DFT-r2SCAN gives WGe2/H-terminated diamond(110) a specific interfacial energy of 0.42 J/m^2.

DFT-r2SCAN predicts that PtSn2 on Si(001) has a specific interfacial energy of 0.57 J/m^2.

DFT-r2SCAN gives Sr5Si3/O-terminated diamond(001) a specific interfacial energy of -4.31 J/m^2.

DFT-r2SCAN gives YNi3/GaAs(001) a specific interfacial energy of -0.70 J/m^2.

DFT-r2SCAN predicts that PtGa2/3C-SiC(001) has a specific interfacial energy of 0.97 J/m^2.

DFT-r2SCAN predicts that RhO2/Ge(111) has a specific interfacial energy of -2.23 J/m^2.

DFT-r2SCAN gives CoGa3/AlAs(001) a specific interfacial energy of 1.00 J/m^2.

DFT-r2SCAN predicts that HfCo2/3C-SiC(001) has a specific interfacial energy of 1.72 J/m^2.

DFT-r2SCAN predicts that Ti3Pt/BAs(001) has a specific interfacial energy of 0.45 J/m^2.

DFT-r2SCAN gives Cu/β-Ga2O3(-201) a specific interfacial energy of 1.78 J/m^2.

DFT-r2SCAN predicts that Eu/4H-SiC(0001) has a specific interfacial energy of 0.94 J/m^2.

DFT-r2SCAN gives La2Ni3/GaN(0001) a specific interfacial energy of 0.61 J/m^2.

DFT-r2SCAN gives Ni3B on BAs(001) a specific interfacial energy of 1.25 J/m^2.

DFT-r2SCAN gives Na/c-BN(110) a specific interfacial energy of 2.82 J/m^2.

DFT-r2SCAN gives PtSi on Si(111), with segregated Mo a specific interfacial energy of 0.73 J/m^2.

DFT-r2SCAN gives La5Si3/Si(001), with segregated H a specific interfacial energy of -0.02 J/m^2.